Simulation summary

formula & theory & remark & calculated HOMO-LUMO gap, band tails counted [eV] \\
\hline
hydrogenated amorphous carbon (a-C:H) with 36% H & r²SCAN on r²SCAN+rVV10 cells & the glass is a bond-switching model & 2.42 \\